Computed values

CH4 in I-43m, at 1.5 GPa / vdW-DF (remark: without LO-TO splitting) / highest optical phonon frequency at Γ 3062 1/cm